Simulation summary

ordered Ga0.25Al0.75P (P-43m), substitutional cerium impurity at the aluminum site (Ce(Al)), ordered alloy by DD-RSH-CAM (remark: less sure for a partly filled d or f shell; a charge may not be stable; not checked against measurements) => trap level E_t − E_v (+/0) 0.11 eV, donor ionization energy (+/0) 2.35 eV